r2SCAN meta-GGA run on barium lanthanum copper silicide BaLaCuSi3 (Fmmm, No. 69) finished: unscreened free-carrier plasma energy ħω_p = 2.31 eV, unscreened plasma energy (minimum over polarisation directions) = 1.79 eV, lowest plasmon frequency = 12.34 eV, solar-weighted absorptance of an optically thick sample = 56 %, luminous transmittance T_lum for a 10 nm thin film = 31 %, hyperbolic bandwidth = 0.00 eV
r2SCAN meta-GGA run on MgRu2Al10 intermetallic (Cmcm, No. 63) finished: EFG V_zz (Mg) = -0.52 ×10²¹ V/m², electric field gradient asymmetry η at the magnesium nucleus = 0.47, Mg NQCC (absolute value) = 2.49 MHz, position of the highest-frequency peak in the magnesium NQR spectrum = 0.719 MHz, EFG V_zz (Ru) = 2.09 ×10²¹ V/m², electric field gradient asymmetry η at the ruthenium nucleus = 0.65
r2SCAN meta-GGA run on CaAg4Al2 intermetallic (I4/mmm, No. 139) finished: hyperbolic bandwidth = 0.00 eV, average interband ε₂ between 800 and 2500 nm = 38
r2SCAN meta-GGA run on Zr4CSb2P (P-3m1, No. 164) finished: unscreened free-carrier plasma energy ħω_p = 3.05 eV, unscreened plasma energy (minimum over polarisation directions) = 2.98 eV, lowest plasmon frequency = 17.98 eV, solar-weighted absorptance of an optically thick sample = 47 %, luminous transmittance T_lum for a 10 nm thin film = 23 %, hyperbolic bandwidth = 0.00 eV